Simulation summary

DFT-PBEsol gives Cu32MgHg15O64 (I-4) a density of 8.28 g/cm³ and an energy above competing phases of 6 meV/atom.
r2SCAN+rVV10 gives monoclinic Bi$_{4}$Sb$_{2}$S$_{9}$ (C2/c) a density of 5.46 g/cm³, an energy above competing phases of 75 meV/atom and a cohesive energy of 3.23 eV/atom.
DFT-r2SCAN predicts that triclinic Mo$_{11}$OsSi$_{24}$ (molybdenum osmium silicide) (P1) has a density of 6.66 g/cm³, an energy above competing phases of 86 meV/atom and a cohesive energy of 5.44 eV/atom.
optB86b-vdW predicts that orthorhombic Y$_{4}$PtSe$_{3}$ (yttrium platinum selenide) (Cmcm) has a density of 7.02 g/cm³, an energy above competing phases of 5 meV/atom and a states at Fermi level of 0.64 per eV per atom.
DFT-r2SCAN predicts that rhombohedral Co$_{8}$Al$_{16}$O (cobalt aluminum oxide) (R$\bar{3}$m) (non-spin-polarized) has a density of 4.84 g/cm³, a cohesive energy of 4.39 eV/atom and a states at Fermi level of 0.529 per eV per atom.
DFT-r2SCAN gives Pt₇TbGe₂ (I4/mmm) a density of 16.46 g/cm³, an energy above competing phases of 10 meV/atom and a states at Fermi level of 0.27 per eV per atom.
r2SCANh gives cubic Mg$_{32}$SnC$_{15}$ (magnesium tin carbide) (Im$\bar{3}$m) a density of 2.67 g/cm³ and an energy above competing phases of 222 meV/atom.
DFT-r2SCAN gives tetragonal Ca$_{3}$Mg intermetallic (P4/mmm) a density of 1.61 g/cm³, an energy above competing phases of 15 meV/atom, a cohesive energy of 2.02 eV/atom and a states at Fermi level of 1.02 per eV per atom.
DFT-r2SCAN gives monoclinic Mg$_{2}$Si$_{2}$As$_{3}$P (C2) a density of 3.29 g/cm³ and an energy above competing phases of 2 meV/atom.
r2SCAN+rVV10 predicts that Sc5AsTe5 (C2/m) has a density of 5.44 g/cm³, an energy above competing phases of 44 meV/atom, a cohesive energy of 4.78 eV/atom and a states at Fermi level of 0.43 per eV per atom.
DFT-r2SCAN predicts that orthorhombic CaMg$_{4}$Ga$_{2}$ intermetallic (Cmmm) has a density of 2.89 g/cm³, an energy above competing phases of 12 meV/atom, a cohesive energy of 2.33 eV/atom and a states at Fermi level of 0.36 per eV per atom.
r2SCAN+U predicts that monoclinic GaZr$_{7}$Mo$_{8}$O$_{32}$ (gallium zirconium molybdenum oxide) (C2) has a density of 6.53 g/cm³ and an energy above competing phases of 63 meV/atom.